| compound | space group | system | functional | remark | result |
|---|---|---|---|---|---|
| trigonal MoVAs2 | P-3m1, no. 164 | - | DFT-PBE | - | calculated band gap 0.0 eV |
| tetragonal Ag2Sc | I4/mmm, no. 139 | - | DFT (r2SCAN) | doubtful: it includes the strain energy of another functional's geometry | heat of formation -0.3 eV atom⁻¹ |
| trigonal LuF3 | P-3m1, no. 164 | (11-20) surface, 3.9-Å-thick slab | WC | - | γ_surf 0.3 J/m2 |
| GeBiSbTe4 | Cm | - | DFT (r2SCAN) | - | hole effective mass (harmonic mean over directions) 0.373 mₑ |
| monoclinic Al5ScN6 | C2/m, no. 12 | (010) surface, 4.4-Å-thick slab | DFT-PBEsol | - | workfunction 4.3 eV |
| L12-ordered CuAu3 | - | (111) surface, 9.2-Å-thick slab | PBE+D3 | doubtful: the k-mesh, or the interpolation on it, may be too coarse | workfunction 5.0 eV |
| rhombohedral GaInO3 | R-3, no. 148 | (0001) surface, 9.4-Å-thick slab | DFT-PBEsol | - | electron affinity 4.5 eV |
| rhombohedral GeSb2Se4 | R3m, no. 160 | ultrathin sheet, number of layers: 1 | HSE03 | - | calculated E_g (direct) 0.552 eV |